DFT results

When Mg$_{\mathrm{Ga}}$–Ga$_{\mathrm{i}}$ in beta-gallia (charge +2, on the Ga site with 4 O at 1.84 to 1.87 Å and the Ga site with 6 O at 1.94 to 2.07 Å, atom: Ga with 4 O at 1.76 to 1.89 Å and 1 Mg at 2.55 Å, part of the defect) is calculated with r2SCAN, the QTAIM atomic charge of Ga in the ground state is 1.83 e. When Mg$_{\mathrm{Zn}}$–V$_{\mathrm{Zn}}$ in indium gallium zinc oxide (space group P2/m) (Ga and Zn ordered in rows, charge -2, atom: Ga with 5 O at 1.87 to 2.03 Å, 3.1 Å from the defect) is calculated with r2SCAN, the QTAIM atomic charge of Ga in the ground state is 1.93 e and the Bader charge difference Δq of Ga (defective minus pristine crystal) is 0.00 e. When Ge$_{\mathrm{Ga}}$–O$_{\mathrm{N}}$ in wurtzite gallium mononitride (space group P6$_{3}$mc) (defect charge of 0) is calculated with r2SCAN, the mean QTAIM charge q(Ga) of 2 atoms 2.2 Å from the centre of the defect is 1.66 e, the Q_Ga (Bader, single atom at r = 2.3 Å from the defect centre) is 1.67 e, the mean QTAIM charge q(N) of 2 atoms 2.8 Å from the centre of the defect is -1.60 e, the Q_N (Bader, single atom at r = 2.9 Å from the defect centre) is -1.61 e, the Q_N (Bader, single atom at r = 3.0 Å from the defect centre) is -1.60 e and the Q_Ga (Bader, single atom at r = 3.1 Å from the defect centre) is 1.61 e.